DFT results

Crystal; Space group; Case; Functional; Result
ScAg2; I4/mmm; +1.5% strain along the [110] axis, no transverse cell relaxation; GGA-PBE; "mean NN distance 2.929 Å; shortest Ag–neighbor distance in the first coordination shell 2.929 Å; longest Ag bond length in the first coordination shell 2.998 Å"
La4MgOS6; P63mc; +3% strain along the [0001] axis, no transverse cell relaxation; GGA-PBE; "mean NN distance 2.574 Å; shortest S–neighbor distance in the first coordination shell 2.575 Å; longest S bond length in the first coordination shell 3.045 Å"